Simulation summary

According to r2SCAN + spin-orbit coupling, p-type carriers in AuSbF6 in #225 (remark: The undoped crystal's own electrons and holes change the coefficient by 10 μV/K or more up to 10²⁰ per cm³ at 600 K and up to 10²⁰ at 900 K, and the second set's often at heavier doping and lower temperature too. Those values, of which some even have their sign reversed, hang on the gap, and on giving electrons and holes the same relaxation time. r2SCAN usually makes a gap too narrow. HSE06 gives these bands a gap of 1.70 eV) has a Seebeck coefficient (1e+18 cm⁻³ doping, 900 K) of -214 μV K⁻¹, a Seebeck coefficient (1e+19 cm⁻³ doping, 900 K) of -203 μV K⁻¹, a Seebeck coefficient (1e+20 cm⁻³ doping, 900 K) of 86 μV K⁻¹ and a Seebeck coefficient (1e+21 cm⁻³ doping, 900 K) of 249 μV K⁻¹.

According to DFT (r2SCAN), MgCu2-type Mo2Hf has an orientation-averaged linear expansion coefficient α(300 K) of 5.0 ppm/°C, a mean coefficient of linear thermal expansion from 300 to 1000 K of 5.3 ppm/°C, a coefficient of thermal expansion at 300 K in the full quasiharmonic approximation of 5.1 ppm/°C, a thermodynamic Gruneisen parameter (300 K) of 1.40, a thermal pressure coefficient γV at 300 K of 3.1 MPa/K and a zero-point volume expansion of 0.20 % of volume.

According to HSE06 + spin-orbit coupling, p-type carriers in Ba(ClO3)2·H2O in #15 (remark: The holes are so heavy that they may hop rather than move in bands, which the calculation assumes) has a Seebeck coefficient (1e+18 cm⁻³ doping, 900 K) of 850 μV K⁻¹, a Seebeck coefficient (1e+19 cm⁻³ doping, 900 K) of 651 μV K⁻¹, a Seebeck coefficient (1e+20 cm⁻³ doping, 900 K) of 453 μV K⁻¹ and a Seebeck coefficient (1e+21 cm⁻³ doping, 900 K) of 254 μV K⁻¹.

At the HSE06 + spin-orbit coupling level, electrons in the conduction band of C7H7MgNO6 in #15 shows a Seebeck coefficient (1e+18 cm⁻³ doping, 300 K) of -672 μV K⁻¹, a Seebeck coefficient (1e+19 cm⁻³ doping, 300 K) of -474 μV K⁻¹, a Seebeck coefficient (1e+20 cm⁻³ doping, 300 K) of -280 μV K⁻¹ and a Seebeck coefficient (1e+21 cm⁻³ doping, 300 K) of -113 μV K⁻¹.

According to r2SCAN+rVV10, copper(I) tetrathiomolybdate (Cu2MoS4) in #111 (300 K) has a 50% quantile of the κL-weighted phonon frequency distribution for a 100 nm grain size of 62 cm⁻¹ and a 90% quantile of the κL-weighted phonon frequency distribution for a 100 nm grain size of 136 cm⁻¹.

At the r2SCAN + spin-orbit coupling level, electrons in the conduction band of CuS2F in #20 (remark: The undoped crystal's own electrons and holes change the coefficient by 10 μV/K or more up to 10²¹ per cm³ at 300 K, up to 10²¹ at 600 K and up to 10²¹ at 900 K, and the second set's often at heavier doping and lower temperature too. Those values hang on the overlap, and on giving electrons and holes the same relaxation time. r2SCAN can close a real gap. HSE06 gives these bands no gap) shows a Seebeck coefficient (1e+18 cm⁻³ doping, 300 K) of -4 μV K⁻¹, a Seebeck coefficient (1e+19 cm⁻³ doping, 300 K) of -4 μV K⁻¹, a Seebeck coefficient (1e+20 cm⁻³ doping, 300 K) of -5 μV K⁻¹ and a Seebeck coefficient (1e+21 cm⁻³ doping, 300 K) of -6 μV K⁻¹.

According to r2SCAN+rVV10 and r2SCAN, Cd4TeSe2S in #121 has a Fröhlich coupling constant α for electrons of 0.380, an electron polaron binding energy Ep of 10 meV, a m*_pol (electron) of 0.11 m_0, a Frohlich coupling strength for holes of 0.846, a polaronic binding energy of a hole of 23 meV and an averaged LO-phonon energy ELO of 27 meV.

At the DFT (r2SCAN) level, Er2Si2O7 in C2/m shows a mean force-constant self-term for Er of 266 N/m, a mean force-constant self-term for Si of 723 N/m and a mean force-constant self-term for O of 308 N/m.

At the r2SCAN+U and HSE06 level, MoSc2MgO6 in #1 (remark: signs depend on the cell's orientation) shows a piezoelectric coefficient e31 of -0.36 C/m2, a piezoelectric coefficient e32 of -0.11 C/m2, a piezoelectric coefficient e33 of -0.59 C/m2, a piezoelectric coefficient e34 of 0.13 C/m2, a piezoelectric coefficient e35 of 0.20 C/m2 and a piezoelectric coefficient e36 of -0.04 C/m2.

At the hybrid DFT (HSE06) level, Zr3PrF15 in #160 shows an ε∞ of 2.33, a refractive index n of 1.53, a birefringence δ of 0.001, a R (below Eg) of 0.043 and a high-frequency polarizability α∞ of 20.0 Å³ per formula unit.

At the HSE06 + spin-orbit coupling level, electrons in Ga8As7P in F-43m shows a Seebeck coefficient (1e+18 cm⁻³ doping, 300 K) of -174 μV K⁻¹, a Seebeck coefficient (1e+19 cm⁻³ doping, 300 K) of -53 μV K⁻¹ and a Seebeck coefficient (1e+20 cm⁻³ doping, 300 K) of -84 μV K⁻¹.

At the DFT (r2SCAN) level, SrGe3S4 in #6 (600 K) shows a lattice thermal conductivity along the a axis within a single 100 nm grain of 0.64 W/(m K), a lattice thermal conductivity along the b axis within a single 100 nm grain of 1.5 W/(m K) and a c-axis lattice thermal conductivity of a single 100 nm grain of 0.63 W/(m K).

According to DFT (r2SCAN), Sr2GaGeN in P21/m has a one-dimensional rms displacement of Sr atoms at 0 K of 0.043 Å, a one-dimensional rms displacement of Ga atoms at 0 K of 0.042 Å, a one-dimensional rms displacement of Ge atoms at 0 K of 0.045 Å and a one-dimensional rms displacement of N atoms at 0 K of 0.064 Å.

At the DFT (r2SCAN) level, WSrON2 in #1 (remark: signs depend on the cell's orientation) shows a piezoelectric constant d21 of -10.6 pC/N, a piezoelectric constant d22 of 18.9 pC/N, a piezoelectric constant d23 of -0.2 pC/N, a piezoelectric constant d24 of -42.9 pC/N, a piezoelectric constant d25 of -4.6 pC/N and a piezoelectric constant d26 of -5.4 pC/N.

At the HSE06 + spin-orbit coupling level, p-type carriers in rock-salt scandium antimonide in #225 shows a Seebeck coefficient (1e+18 cm⁻³ doping, 900 K) of -15 μV K⁻¹, a Seebeck coefficient (1e+19 cm⁻³ doping, 900 K) of -15 μV K⁻¹, a Seebeck coefficient (1e+20 cm⁻³ doping, 900 K) of -14 μV K⁻¹ and a Seebeck coefficient (1e+21 cm⁻³ doping, 900 K) of -1 μV K⁻¹.

At the DFT (r2SCAN) level, BaB5O7F3 in Cmc21 shows a second-order elastic constant C11 of 183 GPa, a second-order elastic constant C12 of 3.6 GPa, a second-order elastic constant C13 of 13.7 GPa, a second-order elastic constant C22 of 59.6 GPa, a second-order elastic constant C23 of 3.9 GPa and a second-order elastic constant C33 of 47.4 GPa.

At the DFT (r2SCAN) level, MnCaOS in #36 (300 K) shows a lattice thermal conductivity (κl) along [100] of 6.6 W/(m K), a lattice thermal conductivity along the b axis of 4.1 W/(m K) and a κ_lat (c axis) of 3.7 W/(m K).

At the DFT (r2SCAN) level, K3Mo2O7Br in P63/mmc shows a highest phonon frequency ω_max of 975 cm⁻¹, an average phonon frequency ⟨ω⟩ of 295 cm⁻¹, a Debye temperature from the mean lattice vibrational frequency of 567 K, a widest phononic band gap of 394 cm⁻¹, a ZPVE of 54.9 meV/atom and a gravimetric heat capacity at constant volume (298 K) of 0.524 kJ/(kg K).

According to r2SCAN + spin-orbit coupling, p-type carriers in NbCa2N3 in #15 has a Seebeck coefficient (1e+18 cm⁻³ doping, 600 K) of 552 μV K⁻¹, a Seebeck coefficient (1e+19 cm⁻³ doping, 600 K) of 356 μV K⁻¹, a Seebeck coefficient (1e+20 cm⁻³ doping, 600 K) of 173 μV K⁻¹ and a Seebeck coefficient (1e+21 cm⁻³ doping, 600 K) of 55 μV K⁻¹.

At the DFT (r2SCAN) level, Rh2Ba3O9 in #167 shows an average phonon frequency of the Ba atoms of 93 cm⁻¹, an average phonon frequency of the Rh atoms of 266 cm⁻¹ and an average phonon frequency of the O atoms of 390 cm⁻¹.

According to DFT (r2SCAN), Mg2BaSi2 in #139 has an average phonon frequency of the Ba atoms of 85 cm⁻¹, an average phonon frequency of the Mg atoms of 222 cm⁻¹ and an average phonon frequency of the Si atoms of 229 cm⁻¹.

According to r2SCAN+U, ZrMn2Ba3O9 in #194 has a mean force-constant self-term for Ba of 107 N/m, a mean force-constant self-term for Mn of 437 N/m, a mean force-constant self-term for Zr of 342 N/m and a mean force-constant self-term for O of 179 N/m.

At the DFT (r2SCAN) level, RhSbS in Pca21 shows a r.m.s. amplitude of vibration of sulfur parallel to the a axis at 298 K of 0.066 Å, an rms vibrational amplitude of S in the b direction at 298 K of 0.065 Å and a r.m.s. amplitude of thermal vibration of S along the c-axis at T = 298 K of 0.067 Å.

According to r2SCAN+U, gadolinite (FeBe2Y2Si2O10) has a one-dimensional rms displacement of Y atoms at 298 K of 0.063 Å, a one-dimensional rms displacement of Be atoms at 298 K of 0.069 Å, a one-dimensional rms displacement of Fe atoms at 298 K of 0.069 Å, a one-dimensional rms displacement of Si atoms at 298 K of 0.056 Å and a one-dimensional rms displacement of O atoms at 298 K of 0.072 Å.